When a (100)-oriented surface of tetragonal LiSrBi in P4/nmm, tetragonal (slab thickness = 12.0 Å) is calculated with PBEsol+D3(BJ) (remark: doubtful: it includes the strain energy of another functional's geometry), the specific surface energy is 1.05 J m⁻².

When a (112̄0)-oriented surface of rhombohedral Ag₄Al₃ in R3m, rhombohedral (slab thickness = 7.3 Å) is calculated with r2SCAN, the specific surface energy is 0.99 J m⁻².